First-principles data

[rigid-ion Morse (force field)] O7 Sr3 Ti1 Zr1 (No. 107): lowest optical phonon at the zone centre (negative if imaginary) = 71.92 cm⁻¹
[PW91] Ga2 P1 Sb1 (No. 160): computed band gap = 0.00 eV
[MACE-MPA-0 (machine-learned potential)] Cu6 S5 Se1 (No. 8): volume = 17.6 Å³ per atom
[PBEsol] Cl1 Cu1 In1 P1 (No. 24), -1% biaxial strain in the (001) plane (remark: doubtful): mean in-plane stress, positive in tension = -0.658 GPa
[PBE] Al1 As1 Ga1 Sb1 (No. 160): volume = 27.0 Å³ per atom
[r²SCAN+rVV10] Cu2InAlO4 (P-3m1) (remark: without LO-TO splitting): top optical phonon = 769 cm⁻¹
[r2SCAN] RbKNb2O6 (P4/mmm), -1.6% uniaxial strain along [001]: volume = 12.8 Å³ per atom
[PET-OMAD-S (machine-learned potential)] GeTi (Pm-3m) (remark: doubtful: the cell is unstable against strain in DFT): elastic constant C11 = -3.76 GPa, elastic constant C12 = 175.9 GPa, elastic constant C44 = -69.15 GPa
[LDA] Al1 Hf2 K1 O6 (No. 38): volume = 17.0 Å³ per atom
[SevenNet-0+D3(BJ) (machine-learned potential)] Ga1 In1 Se2 (No. 187): energy of formation = -0.52 eV per atom
[PBEsol] Mo1 O9 Te1 W1 (No. 156), +3% shear strain between [0001] and [1-100]: mean distance to the nearest neighbour = 1.856 Å, shortest distance from W to its first shell of neighbours = 1.855 Å, longest distance from W to its first shell of neighbours = 1.942 Å
[r2SCAN] Ba2 Cu3 La1 O7 (No. 47), -1.6% biaxial strain in the (001) plane (remark: doubtful): density of states within about 0.4 eV of the Fermi level = 0.253 states/eV per atom
[LDA] wurtzite AlP (No. 186): volume = 20.1 Å³ per atom
[PBE+D3(BJ)] CuO (P63/mmc), at 4.5 GPa (remark: doubtful): density of states within about 0.4 eV of the Fermi level = 0.942 states/eV per atom
[PBE] MgS (P63mc): mean electron mass = 0.26 electron masses
[PBE] MnFeNi2 (Pmmm): volume = 11.8 Å³ per atom